Task: estimate the a collision-limit estimate on CCSD(T)//PBE0-D3(BJ) result for the gas-phase reaction Hf(CH2SiMe3)(NMe2)3 → Hf(NMe2)3 + CH2SiMe3 (remark: not checked against measurements).
Answer: log10 of the upper limit to the high-pressure-limit rate constant (s⁻¹) at 200 °C -17.6, log10 of the upper limit to the high-pressure-limit rate constant (s⁻¹) at 300 °C -10.9 and log10 of the upper limit to the high-pressure-limit rate constant (s⁻¹) at 400 °C -6.2